Calculated properties

With r2SCAN+rVV10, we obtain for a gain peak (mostly the antisymmetric C-H stretch of CH3 bonded to C) in the infrared difference spectrum (after less before, reacting groups only, field normal to the surface, 20 cm-1 line width) of the step O-H* + SiMe3(OEt) → O-SiMe2(OEt)* + CH4 on α-cristobalite SiO2(101) with 4.9 single silanols per nm² (1.6 nm² cell) (remark: such values missed their lab check in r2SCAN+rVV10; the product may have lower forms) a band position (harmonic approximation) of 3104 cm⁻¹.

Calculations on a Ti–H defect pair (Ti_Hf–Hᵢ) in HfO₂ (Pca2₁, #29) (charge -2, C1 symmetry, local vibrational mode: the 3rd highest of 3) with r2SCAN yield a harmonic wavenumber ν̃ of 1113 cm⁻¹ and a harmonic frequency with the defect's H replaced by D of 843 cm⁻¹.

Calculations on the band of the Si-H stretch of SiH bonded to Ge and two Si (one mode per cell) at the reacting site after the step AsH3(g) → AsH2* + H* (at two bonded surface atoms (bare Ge and bare Ge)) on otherwise hydrogen-terminated Si(110) surface (cell area 1.3 nm²) with r2SCAN+rVV10 (remark: the product may have lower forms) yield a band position (harmonic approximation) of 2148 cm⁻¹, a Morse-corrected vibrational frequency of 2068 cm⁻¹ and a harmonic frequency of the deuterated isotopologue (D replacing H) of 1545 cm⁻¹.

Calculations on the band of the symmetric N-H stretch of hydrogen-bonded NH2 bonded to Hf and Si (one mode per cell) at the reacting site before the step N-H* + N-HfCl3* → (N)2HfCl2* + HCl (earlier: HfCl4 binds at N-H and loses Cl as HCl) on β-phase Si₃N₄ (0001) surface with areal densities of 6.0 NH₂/nm² and 6.0 NH/nm² (cell area 1.5 nm²) with rev-vdW-DF2 (remark: such values missed their lab check in r2SCAN+rVV10) yield a band position (harmonic approximation) of 3267 cm⁻¹.